DFT results

r2SCAN+rVV10 run on Ba₂IrO₅ (No. 123) finished: maximum local magnetic moment = 1.00 μ_B, saturation magnetization = 0.00 T, min(E_non-FM) − EFM = -69.1 meV per magnetic atom
r2SCAN run on Fe₂CoPdN (No. 51) finished: maximum local magnetic moment = 2.84 μ_B, saturation magnetization = 1.61 T, absolute value of the spin polarization at EF = 72 %, min(E_non-FM) − EFM = 85 meV per magnetic atom
r2SCAN run on K₂PtBi (No. 63) finished: maximum local magnetic moment = 0.12 μ_B, saturation magnetization = 0.04 T, absolute value of the spin polarization at EF = 47 %, min(E_non-FM) − EFM = 5 meV per magnetic atom
r2SCAN+U run on Ba₃Fe₄O₉ (No. 8) finished: maximum local magnetic moment = 3.67 μ_B, saturation magnetization = 0.00 T, min(E_non-FM) − EFM = -250 meV per magnetic atom